compound	symmetry	case	theory	remark	result
gallium arsenide (GaAs)	-	Se substituting for As next to the Ga vacancy, charge 0, spin 1, about Cs symmetry, nucleus: As with 3 Ga at 2.44 to 2.47 Å, 3.63 Å from the atom with the most spin	DD-PBE0 on HSE06 geometries	the ground state is unsure	⁷⁵As nuclear quadrupole coupling constant 34.8 MHz; Voronoi spin population of the atom 0.201 electrons
quartz (silica)	P3<sub>2</sub>21, trigonal	As substituting for Si next to Ga substituting for Si, charge -1, spin 1/2, about C1 symmetry, nucleus: As with 4 O at 1.69 to 1.88 Å, part of the defect and with the most spin	PBEsol on HSE06 geometries	this charge is never the stable one	⁷⁵As nuclear quadrupole coupling constant -113 MHz; Voronoi spin population of the atom 0.356 electrons
rutile GeO2	P42/mnm	As on Ge's site next to F on O's site, charge +1, spin 1/2, about Cs symmetry, nucleus: As with 5 O at 1.78 to 1.94 Å, part of the defect and with the most spin	PBEsol on HSE06 geometries	this charge is never the stable one	⁷⁵As nuclear quadrupole coupling constant -45.5 MHz; Voronoi spin population of the atom 0.295 electrons
4H-SiC	P63mc	As on Si's site next to Si on C's site, 4H polytype, charge 0, spin 1/2, on the hexagonal site of C and the quasi-cubic site of Si, about Cs symmetry, nucleus: As with 3 C at 1.97 to 1.98 Å and 1 Si at 2.21 Å, part of the defect and with the most spin	DD-PBE0 on HSE06 geometries	this charge is never the stable one	⁷⁵As nuclear quadrupole coupling constant -148 MHz; Voronoi spin population of the atom 0.153 electrons
gallium nitride (GaN)	-	As substituting for N next to the H interstitial, charge 0, spin 1/2, about Cs symmetry, nucleus: As with 4 Ga at 2.27 to 2.30 Å, part of the defect, 3.21 Å from the atom with the most spin	PBEsol on HSE06 geometries	this charge is never the stable one; the sign means little, as η is near 1	⁷⁵As nuclear quadrupole coupling constant 14.2 MHz